{"compound": "tetragonal Ca4ZnO5(100) slab", "space_group": "I4, #79", "system": "thickness t = 11.0 Å", "method": "r2SCAN+rVV10", "surface energy γ [J m-2]": 1.2}
{"compound": "tetragonal Au2GaSb(110) slab", "space_group": "I-42d, #122", "system": "thickness t = 9.6 Å", "method": "HISS", "remark": "doubtful: it includes the strain energy of another functional's geometry", "surface energy γ [J m-2]": 0.5}